Computed values

non-crystalline InGaZnO₄, O atom (bonded to 2 In, 1 Ga and 1 Zn; 2.96 Å from the defect) at an O vacancy holding two H (charge +2; as one H on metal and a hydroxyl; the missing O was bonded to 3 In; nearest metals In at 2.0 Å, In at 2.1 Å, In at 2.3 Å, Zn at 3.1 Å and In at 3.2 Å)
functional: r2SCAN
remark: not checked against measurements; a learned potential made the glass; without the cell's charged background, about 0.2 eV higher per unit of positive charge; with the core hole its sign may differ
O 1s binding energy shift in the initial-state approximation, relative to the O mean in the pristine film: 0.03 eV
defect-induced initial-state shift in the O 1s binding energy of the same atom: 0.34 eV